DFT results

* monoclinic Ag3OsCl2F6 (space group C2/m): r²SCAN electron effective mass at 15° from [101] 25 m_e